DFT results

When Zr substituting for Sc (8-fold site) in Sc5Ge3 in P63/mcm (1 in 20) is calculated with MACE-MPA-0 (machine-learned potential), the substitutional energy is 0.16 eV.

We ran PBEsol on Ba2Ga2O5 in C2/m, no. 12 and found that its conduction-band effective mass is 0.34 m0.

When a neutral rhodium vacancy defect in Y3Rh2AuIn3 in P31m, no. 157 (27-atom cell) is calculated with HSE06, the DOS near E_F (about ±0.4 eV) is 0.527 states/eV per atom.

When a neutral gold vacancy defect (next to 4 Al, 6 Au, 1 Mg and 3 Sc) in MgScAu4Al2 in R-3m, no. 166 (32-atom cell, from the pure elements) is calculated with PET-OMat-S (machine-learned potential), the formation energy E_f is 0.97 eV.